monoclinic magnesium cyanamide in C2/m by hybrid DFT (HSE06) => computed band gap 5.05 eV
Ti2Ni5Pd in C222 by EAM (force field) => transverse speed of sound in a polycrystal 1.877 km/s, elastic Debye temperature 268.8 K